Computed values

Compound  Space group  System  experiment  Functional  Calculated smallest direct gap [eV]
copper bismuth sulfide (CuBiS₂)  I4̄2d  at the lattice parameters of CuInS₂  unstrained CuBiS2 (Pnma): band gap 1.65 eV  r2SCAN0  1.857
wurtzite aluminum phosphide  P6₃mc  -  AlP (zincblende, F-43m): smallest direct gap 3.63 eV (4 K, optical)  GW (G0W0 from LDA)  3.145